At the SevenNet-0 (machine-learned potential) level, InSn intermetallic (P4/mmm) (uniaxial strain ∥ [100]: +2%, transverse dimensions constant) shows an E(ε) − E(0) of 1.500 meV/atom and a uniaxial tensile stress (negative in compression) of 0.852 GPa.
According to GGA-PBEsol, BeGaAlSe$_4$ (beryllium gallium aluminum selenide) (I$\bar{4}$) (+1.6% biaxial strain parallel to (001)) has an E(ε) − E(0) of 2.521 meV/atom and an average in-plane stress (tensile positive) of 1.121 GPa.
According to HSE, Hf2S (P63/mmc) (+2.4% biaxial strain in the (10-10) plane) has an E(ε) − E(0) of 19.38 meV/atom and an average in-plane stress (tensile positive) of 6.309 GPa.
At the GGA-PBEsol level, TiGeO$_4$ (Cmmm) (uniaxially strained by -1.5% along [001]) shows an E(ε) − E(0) of 3.108 meV/atom and a uniaxial tensile stress (negative in compression) of -6.526 GPa.
At the rVV10 level, HfPtS$_4$ (hafnium platinum sulfide) (P$\bar{3}$m1) ((0001)-plane biaxial strain: +2%, cell clamped out of plane) shows an E(ε) − E(0) of 9.774 meV/atom and an average in-plane stress (tensile positive) of 3.642 GPa.
According to Stillinger-Weber (force field), ordered Hg$_{0.2}$Zn$_{0.8}$Te (I$\bar{4}$m2) (strained +3.6% in shear between [100] and [001]) has an E(ε) − E(0) of 2.484 meV/atom and a shearing stress (τ) of 0.768 GPa.
At the r²SCAN level, AgCuMgSnTe$_4$ (I$\bar{4}$) (uniaxial strain ∥ [001]: +2%, transverse dimensions constant) shows an E(ε) − E(0) of 2.215 meV/atom and a uniaxial tensile stress (negative in compression) of 1.107 GPa.
According to r²SCAN, Al$_4$N$_3$P (Pm) (+3% biaxial strain parallel to (001)) has an E(ε) − E(0) of 20.75 meV/atom and an average in-plane stress (tensile positive) of 8.618 GPa.
At the PET-OMat-S (machine-learned potential) level, MgZrIrIn (F-43m) (+3% biaxial strain in the (001) plane) shows an E(ε) − E(0) of 10.87 meV/atom and an average in-plane stress (tensile positive) of 3.337 GPa.
According to rMS-RPBEl, beta-HgS (F-43m) (+3.6% shear strain between [110] and [001]) has an E(ε) − E(0) of 2.658 meV/atom and a shearing stress (τ) of 0.889 GPa.
At the GGA-PBEsol level, Zn$_6$S$_2$TeSe$_3$ (P1) (uniaxially strained by +1.5% along [001]) shows an E(ε) − E(0) of 1.244 meV/atom and a uniaxial tensile stress (negative in compression) of 1.214 GPa.
According to SevenNet-0+D3(BJ) (machine-learned potential), LaYTa2O8 (P2) (+2.4% biaxial strain in the (001) plane) has an E(ε) − E(0) of 9.116 meV/atom and an average in-plane stress (tensile positive) of 4.447 GPa.
According to r2SCAN+D3(BJ), InSbS$_3$ (Cmc2$_1$) (uniaxially strained by +1.2% along [010]) has an E(ε) − E(0) of 0.375 meV/atom and a uniaxial tensile stress (negative in compression) of 0.406 GPa.
According to r2SCAN+D4, Ca4N2ClI (R-3m) (-2.4% biaxial strain in the (11-20) plane) has an E(ε) − E(0) of 10.24 meV/atom and an average in-plane stress (tensile positive) of -3.441 GPa.
At the Stillinger-Weber (force field) level, CdZn$_2$STe$_2$ (I$\bar{4}$m2) (uniaxially strained by +1.5% along [001]) shows an E(ε) − E(0) of 0.895 meV/atom and a uniaxial tensile stress (negative in compression) of 0.720 GPa.
According to Stillinger-Weber (force field), wurtzite zinc telluride (strained +3.38% in shear between [0001] and [1$\bar{1}$00]) has an E(ε) − E(0) of 1.887 meV/atom and a shearing stress (τ) of 0.637 GPa.
According to GGA-PBEsol, CsRbAuF$_6$ (cesium rubidium gold fluoride) (Cm) (+3% biaxial strain parallel to (010)) has an E(ε) − E(0) of 3.104 meV/atom and an average in-plane stress (tensile positive) of 0.807 GPa.
According to PET-OMat-S+D3(BJ) (machine-learned potential), Ba$_3$B$_2$Ti$_3$O$_{12}$ (P$\bar{6}$2m) ((0001)-plane biaxial strain: +1.6%, cell clamped out of plane) has an E(ε) − E(0) of 6.408 meV/atom and an average in-plane stress (tensile positive) of 4.687 GPa.
According to r²SCAN, wurtzite cadmium sulfide (P6$_3$mc) (strained +1.5% in shear between [0001] and [1$\bar{1}$00]) has an E(ε) − E(0) of 0.261 meV/atom and a shearing stress (τ) of 0.219 GPa.
At the r²SCAN level, β-silver aluminate (strained +3.6% in shear between [001] and [010]) shows an E(ε) − E(0) of 1.935 meV/atom and a shearing stress (τ) of 1.359 GPa.
At the CHGNet 0.3.0 (machine-learned potential) level, Y2ZnIn (Fm-3m) (+1.5% biaxial strain in the (110) plane, other dimensions held) shows an E(ε) − E(0) of 3.809 meV/atom and an average in-plane stress (tensile positive) of 1.517 GPa.
According to rev-vdW-DF2, AlBN2 (Cm) (+0.5% biaxial strain in the (010) plane) has an E(ε) − E(0) of 0.618 meV/atom and an average in-plane stress (tensile positive) of 2.397 GPa.
At the rev-vdW-DF2 level, Sr$_4$As$_2$ClBr (P2/m) (+2% biaxial strain parallel to (100)) shows an E(ε) − E(0) of 4.977 meV/atom and an average in-plane stress (tensile positive) of 1.206 GPa.
According to GGA-PBEsol, Ag$_5$Sn intermetallic (P$\bar{6}$2m) (-2% biaxial strain parallel to (0001)) (remark: doubtful) has an E(ε) − E(0) of 9.217 meV/atom.